crystal  symmetry  theory  remark  E$_f$ [eV/atom]
TiMoMn$_4$  F$\bar{4}$3m  LAK  doubtful: it includes the strain energy of another functional's geometry  0.57
Y$_3$Si  R$\bar{3}$m  GGA-PBEsol  -  -0.18